Compound & Space group & Theory & Mean atomic volume [Å³ per atom] \\
\hline
PbZnSSe & No. 25 & DFT (r2SCAN) & 28 \\